r²SCAN gives an O atom (bonded to 1 Ga and 2 Zn; to 1 In, 1 Ga and 2 Zn without the defect; 2.63 Å from the defect) at an O vacancy (charge 0; the missing O was bonded to 1 Ga and 2 Zn; nearest metals Zn at 1.5 Å, Ga at 1.7 Å, Zn at 1.9 Å, Zn at 3.2 Å and Zn at 3.5 Å) in amorphous InGaZnO4 (cooled at 3 K/ps) (remark: not checked against measurements; a learned potential made the glass; with the core hole its sign may differ) an initial-state ΔBE(O 1s) vs. the O mean in the defect-free film of 0.42 eV and an O 1s BE shift (initial state only, same atom, defective minus pristine) of -0.20 eV.